DFT results

Q: What does r²SCAN+rVV10 shifted to the HSE06 gap give for trigonal TlZn₂KSb₂ [P-3m1, no. 164]?
A: The zero-frequency electronic refractive index is 3.57, the high-frequency dielectric constant ε∞ is 12.7, the index of refraction at 589 nm is 4.43, the birefringence in the long-wavelength limit is 0.810, the birefringence Δn at 589 nm is 1.331 and the direct absorption onset at α = 1 μm⁻¹ is 1.29 eV.

Q: What does r²SCAN+rVV10 shifted to the HSE06 gap give for orthorhombic PH₂F₃ [Cmc2₁, no. 36]?
A: The zero-frequency electronic refractive index is 1.44, the high-frequency dielectric constant ε∞ is 2.08, the index of refraction at 589 nm is 1.45, the birefringence in the long-wavelength limit is 0.037, the birefringence Δn at 589 nm is 0.037 and the reciprocal dispersive power is 90.

Task: estimate the r²SCAN+rVV10 shifted to the HSE06 gap result for rhombohedral HgNa₂K₂P₂ [R-3m, no. 166].
Answer: zero-frequency electronic refractive index 2.33, high-frequency dielectric constant ε∞ 5.43, index of refraction at 589 nm 2.72, birefringence in the long-wavelength limit 0.682, birefringence Δn at 589 nm 1.095 and direct absorption onset at α = 1 μm⁻¹ 2.10 eV

Q: What does r²SCAN shifted to the HSE06 gap+SOC give for monoclinic CdPb₂O₂IBr [Cm, no. 8]?
A: The zero-frequency electronic refractive index is 2.35, the high-frequency dielectric constant ε∞ is 5.50, the index of refraction at 589 nm is 2.49, the birefringence in the long-wavelength limit is 0.133, the birefringence Δn at 589 nm is 0.181 and the reciprocal dispersive power is 12.

Task: estimate the r²SCAN+rVV10 shifted to the HSE06 gap result for monoclinic VHfNaSe₄ [Cm, no. 8].
Answer: zero-frequency electronic refractive index 3.00, high-frequency dielectric constant ε∞ 9.02, index of refraction at 589 nm 2.92, birefringence in the long-wavelength limit 0.827, birefringence Δn at 589 nm 0.568 and direct absorption onset at α = 1 μm⁻¹ 1.04 eV

Task: estimate the r²SCAN shifted to the HSE06 gap result for monoclinic Nb₂NpO₈ [C2/m, no. 12].
Answer: zero-frequency electronic refractive index 2.18, high-frequency dielectric constant ε∞ 4.75, index of refraction at 589 nm 2.23, birefringence in the long-wavelength limit 0.164, birefringence Δn at 589 nm 0.165 and reciprocal dispersive power 33

Q: What does r²SCAN+U+rVV10 shifted to the HSE06 gap give for KMnCl4 [C2/c]?
A: The zero-frequency electronic refractive index is 1.79, the high-frequency dielectric constant ε∞ is 3.22, the index of refraction at 589 nm is 1.91, the birefringence in the long-wavelength limit is 0.237, the birefringence Δn at 589 nm is 0.338 and the direct absorption onset at α = 1 μm⁻¹ is 2.41 eV.

Q: What does r²SCAN+U+rVV10 shifted to the HSE06 gap give for triclinic VO(HPO₄)·4H₂O [P-1, no. 2]?
A: The zero-frequency electronic refractive index is 1.62, the high-frequency dielectric constant ε∞ is 2.62, the index of refraction at 589 nm is 1.63, the birefringence in the long-wavelength limit is 0.147, the birefringence Δn at 589 nm is 0.156 and the reciprocal dispersive power is 56.

Task: estimate the r²SCAN shifted to the HSE06 gap result for orthorhombic Pu₂RbO₇ [Imma, no. 74].
Answer: zero-frequency electronic refractive index 2.20, high-frequency dielectric constant ε∞ 4.85, index of refraction at 589 nm 2.40, birefringence in the long-wavelength limit 0.219, birefringence Δn at 589 nm 0.207 and direct absorption onset at α = 1 μm⁻¹ 2.58 eV

Q: What does r²SCAN+rVV10 shifted to the HSE06 gap give for triclinic C₁₁H₁₂N₂O₂ [P-1, no. 2]?
A: The zero-frequency electronic refractive index is 1.76, the high-frequency dielectric constant ε∞ is 3.10, the index of refraction at 589 nm is 1.81, the birefringence in the long-wavelength limit is 0.366, the birefringence Δn at 589 nm is 0.418 and the reciprocal dispersive power is 23.

Q: What does r²SCAN+rVV10 shifted to the HSE06 gap give for triclinic C₆H₁₄N₂O₁₀ [P-1, no. 2]?
A: The zero-frequency electronic refractive index is 1.61, the high-frequency dielectric constant ε∞ is 2.60, the index of refraction at 589 nm is 1.63, the birefringence in the long-wavelength limit is 0.169, the birefringence Δn at 589 nm is 0.186 and the reciprocal dispersive power is 45.

Q: What does r²SCAN+rVV10 shifted to the HSE06 gap give for monoclinic PbSr₅S₆ [C2/m, no. 12]?
A: The zero-frequency electronic refractive index is 2.24, the high-frequency dielectric constant ε∞ is 5.01, the index of refraction at 589 nm is 2.35, the birefringence in the long-wavelength limit is 0.001, the birefringence Δn at 589 nm is 0.001 and the reciprocal dispersive power is 16.